{"formula": "a-InGaZnO4 (cooling rate 3 K/ps)", "case": "Zn atom (bonded to 4 O at 1.87 to 2.14 Å), undefected host, quenched structure no. 4", "xc": "LAK on r²SCAN geometries", "remark": "such values missed their lab check; a learned potential made the glass", "quadrupole coupling C_Q of ⁶⁷Zn [MHz]": -25.1}
{"formula": "amorphous In-Zn-O with In:Zn = 1:3", "case": "Zn atom (bonded to 4 O; 3.02 Å from the defect) at an O vacancy (charge 0; the missing O was bonded to 1 In and 3 Zn; nearest metals Zn at 1.7 Å, In at 1.9 Å, Zn at 1.9 Å, Zn at 2.2 Å and Zn at 3.0 Å)", "xc": "LAK on r²SCAN geometries", "remark": "such values missed their lab check; a learned potential made the glass; it may ionize in a larger cell", "quadrupole coupling C_Q of ⁶⁷Zn [MHz]": 22.0}
{"formula": "a-In–Ga–Zn–O with cation ratio In:Ga:Zn = 4:2:3", "case": "Zn atom (bonded to 5 O; 2.29 Å from the defect) at an O vacancy holding one H (charge -1; as H on metal; the missing O was bonded to 2 In and 2 Zn; nearest metals In at 2.1 Å, Zn at 2.2 Å, Zn at 2.3 Å, In at 2.4 Å and In at 2.8 Å)", "xc": "LAK on r²SCAN geometries", "remark": "such values missed their lab check; a learned potential made the glass; it may ionize in a larger cell; metals trap two of the electrons, and in HSE06 such forms are almost never as stable as charge +1", "quadrupole coupling C_Q of ⁶⁷Zn [MHz]": 21.5}
{"formula": "a-In–Ga–Zn–O with cation ratio In:Ga:Zn = 5:1:6", "case": "Zn atom (bonded to 5 O; to 4 O without the defect; 2.95 Å from the defect) at an O vacancy holding one H (charge +1; as H on metal; the missing O was bonded to 2 In and 2 Zn; nearest metals Zn at 2.0 Å, In at 2.3 Å, Zn at 2.4 Å, In at 2.5 Å and Zn at 2.9 Å)", "xc": "HSE06 on r²SCAN geometries", "remark": "such values missed their lab check; a learned potential made the glass", "quadrupole coupling C_Q of ⁶⁷Zn [MHz]": 15.2}
{"formula": "a-In–Ga–Zn–O with cation ratio In:Ga:Zn = 1:3:6", "case": "Zn atom (bonded to 4 O; 3.96 Å from the defect) at an O vacancy (charge +2; the missing O was bonded to 1 In, 2 Ga and 1 Zn; nearest metals Zn at 2.3 Å, In at 2.6 Å, Ga at 2.8 Å, Ga at 2.9 Å and Ga at 3.1 Å)", "xc": "LAK on r²SCAN geometries", "remark": "such values missed their lab check; a learned potential made the glass; the sign means little, as η is near 1", "quadrupole coupling C_Q of ⁶⁷Zn [MHz]": -20.4}
{"formula": "a-In–Ga–Zn–O with cation ratio In:Ga:Zn = 1:1:4", "case": "Zn atom (bonded to 4 O; 3.43 Å from the defect) at an O vacancy holding one H (charge +1; as H on metal; the missing O was bonded to 4 Zn; nearest metals Zn at 2.1 Å, Zn at 2.3 Å, Zn at 2.4 Å, Zn at 2.6 Å and Zn at 3.3 Å)", "xc": "r2SCAN meta-GGA", "remark": "such values missed their lab check; a learned potential made the glass; includes a lasting rearrangement of the glass; the sign means little, as η is near 1", "quadrupole coupling C_Q of ⁶⁷Zn [MHz]": 14.5, "field-gradient asymmetry η": 0.94}
{"formula": "amorphous Ga-Zn oxide (Ga:Zn = 1:5)", "case": "Zn atom (bonded to 4 O; 3.77 Å from the defect) (the higher in coupling of 2 such) at an O vacancy (charge 0; the missing O was bonded to 4 Zn; nearest metals Zn at 1.6 Å, Zn at 1.7 Å, Zn at 1.7 Å, Zn at 1.9 Å and Zn at 3.7 Å)", "xc": "HSE06 on r²SCAN geometries", "remark": "such values missed their lab check; a learned potential made the glass; the sign means little, as η is near 1", "quadrupole coupling C_Q of ⁶⁷Zn [MHz]": -26.1}